First-principles data

ZnO(000-1)/TaPd2 interface; r²SCAN; interface energy -0.27 J/m²
3C-SiC(100)/Ti3Pd5 interface; r²SCAN; interface energy 0.64 J/m²
AlN(0001)/TaPd3 interface; r²SCAN; interface energy 2.01 J/m²
Si(110)/Ti2N interface; r²SCAN; interface energy 1.08 J/m²
Ru2Si on Si(001), with segregated B; r²SCAN; interface energy 0.10 J/m²
AlSb(001)/Ti5Si3 interface; r²SCAN; interface energy 1.08 J/m²
α-Ga2O3(0001)/WIr interface; r²SCAN; interface energy 1.67 J/m²
AlGaAs2(001)/HfGe2 interface; r²SCAN; interface energy 0.01 J/m²
TiGa3 on AlGaN2(000-1); r²SCAN; interface energy 0.58 J/m²
InGaP2(110)/TiNi interface; r²SCAN; interface energy -0.35 J/m²
Si(100)/TiSi interface, with interfacial Al; r²SCAN; interface energy 1.48 J/m²
Si(100)/Zr5Si3 interface, with interfacial Be; r²SCAN; interface energy 0.87 J/m²
VSi2 on Si(110), with segregated Se; r²SCAN; interface energy 1.44 J/m²
AlGaN2(0001)/TiSb interface; r²SCAN; interface energy 0.27 J/m²
AlSb(001)/α-FeSi2 interface; r²SCAN; interface energy 1.29 J/m²
InAlP2(001)/NiSi interface; r²SCAN; interface energy 1.11 J/m²
interphase boundary between Ag and Fe; r²SCAN; interface energy 0.935 J/m²; work of separation 2.50 J/m²
AlN(000-1)/VPd3 interface; r²SCAN; interface energy 1.89 J/m²
GaN(0001)/Ag interface; r²SCAN; interface energy 1.68 J/m²
In2AsP(001)/La5Si3 interface; r²SCAN; interface energy -2.30 J/m²
AlSb(001)/Au3In interface; r²SCAN; interface energy 0.24 J/m²
BeTe(001)/Sc3Si5 interface; r²SCAN; interface energy 0.17 J/m²
F-terminated diamond(111)/CoSn2 interface; r²SCAN; interface energy -5.18 J/m²
6H-SiC(0001)/NbS interface; r²SCAN; interface energy 1.54 J/m²
SiGe(110)/Lu interface; r²SCAN; interface energy -2.49 J/m²
c-BN(001)/W2B interface; r²SCAN; interface energy 4.53 J/m²
AlGaAs2(001)/TiPt8 interface; r²SCAN; interface energy -0.28 J/m²
CoSi on H-terminated diamond(111); r²SCAN; interface energy 1.10 J/m²
Cd2SeTe(110)/Ir interface; r²SCAN; interface energy 1.69 J/m²
AlN(10-10)/CoSi interface; r²SCAN; interface energy 2.75 J/m²
Si(111)/NbC interface; r²SCAN; interface energy 0.89 J/m²
Ti5Sn3 on 6H-SiC(000-1); r²SCAN; interface energy 1.24 J/m²